Simulation summary

Mg2HgZnSeTe3 (Pmm2)
functional: PBEsol
remark: doubtful
one-third of the trace of the high-frequency dielectric tensor: 8.084
mean long-wavelength refractive index: 2.843